Computed values

r²SCAN gives a dilute Cu solute in Pd (remark: it replaces Pd) a solution enthalpy referenced to the pure solute element of -0.18 eV, an enthalpy of solution at saturation of 0.06 eV and a volume change of -3.1 Å³ per solute atom. HSE06 predicts that the (100) facet of C2 F1 K1 O4 Sn1 [#14] (terminated by Sn over O, from the bulk band edges) has a CBM depth below vacuum of 2.47 eV. r²SCAN gives the (001) facet of B2 Mg2 Mn1 Rh5 [#127] (terminated by Mg2B2 (out of Mg2MnB2) over 5 Rh) a work function of 3.34 eV. r²SCAN gives the (11-1) surface of Cu2ZnSiTe3S [Cm] (ending in Te over Si, from the bulk band edges) a CBM depth below vacuum of 4.53 eV. r2SCAN with HSE06 band edges predicts that a missing sulfur atom in sulvanite-type Cu3NbS4 has a number of unpaired electrons in the +1 charge state of 1, a number of unpaired electrons in the 0 charge state of 0.00 and a number of unpaired electrons in the -1 charge state of 1. HSE06 gives a complex of a substitutional arsenic dopant and carbon in an interstitial position in Si a pair binding energy (positive means attraction) for (As_{Si}–C_{i})^{+} from As_{Si}^{+} + C_{i}^{0} of 0.21 eV, a pair binding energy (positive means attraction) for (As_{Si}–C_{i})^{0} from As_{Si}^{+} + C_{i}^{-} of 0.55 eV and a pair binding energy (positive means attraction) for (As_{Si}–C_{i})^{-} from As_{Si}^{+} + C_{i}^{-} + e⁻ of 0.87 eV. HSE06 gives Ca migration by the interstitial mechanism in GaN [P63mc] (wurtzite, charge +2) a migration barrier within the (0 0 1) plane of 1.29 eV. HSE06 gives the (001) surface of MgNiO2 [I41/amd] (ending in MgNiO2 over MgNiO2, from the bulk band edges) an IP of 5.68 eV.